Zn3Pb (space group Pm-3m)
functional: PBEsol
remark: doubtful: the cell and its end members may not have kept one structure
energy of mixing from Pb and Zn in the Fm-3m structure: 219.8 meV/atom

ZnPb (space group No. 123)
functional: MACE-MPA-0 (machine-learned potential)
remark: doubtful: the cell and its end members may not have kept one structure
energy of mixing from Pb and Zn in the Fm-3m structure: 157.7 meV/atom

ZnPb$_3$ (space group No. 221)
functional: RPBE
remark: doubtful: the cell and its end members may not have kept one structure
energy of mixing from Pb and Zn in the Fm-3m structure: 144.7 meV/atom